{"formula": "amorphous InGaZnO4 surface bearing 6.9 OH groups per nm²", "case": "reaction [C6H6N]* + MoO2Cl2 → Cl* + [C6H6N]MoO2Cl at a full inhibitor layer of aniline (bound by aniline + OH* → C6H6N* + H2O; 4.3 per nm²), less one molecule per cell,, 1.16 nm² cell, gas at 10 Pa", "xc": "transition-state theory on r2SCAN+rVV10", "remark": "not checked against measurements; in the adsorbed product the ligand only bridges to the surface; one patch of a glass that a learned potential made; the slab has a lower form; with estimated vibrations", "Arrhenius activation energy of desorption of the gaseous product (400 °C) [eV]": 1.34, "log10 of the prefactor of desorption of the gaseous product in s⁻¹ (400 °C)": 18.0, "log10 of the rate constant of desorption of the gaseous product in s⁻¹ (400 °C)": 7.9}
{"formula": "a-InGaZnO (In:Ga:Zn = 3:1:1)", "case": "In atom (with a share of the trapped electrons; neighbours O at 2.16, 2.18, 2.18 and 2.59 Å; nearest metal Zn at 3.03 Å; 2.01 Å from the defect) at an O vacancy (charge 0; the missing O was bonded to 2 In and 1 Zn; nearest metals In at 2.0 Å, Zn at 2.1 Å, In at 2.6 Å, In at 2.7 Å and Ga at 3.4 Å)", "xc": "HSE06 on r2SCAN geometries", "remark": "such values missed their lab check, which had only other elements; a learned potential made the glass; it may ionize in a larger cell", "quadrupole coupling C_Q of ¹¹⁵In [MHz]": 170, "field-gradient asymmetry η": 0.68}